r²SCAN+D3(BJ) run on trigonal NbWS3Se in No. 156, Bi(S) (site 2 of 6), substituted fraction x = 1/24 (remark: doubtful: the cell may not be fully relaxed) finished: density of states within about 0.4 eV of the Fermi level = 0.439 states/eV per atom
r²SCAN+SOC run on FeB-type ZrGe (001), film thickness 13.4 Å (remark: doubtful: it includes the strain energy of another functional's geometry) finished: surface energy = 1.41 J/m2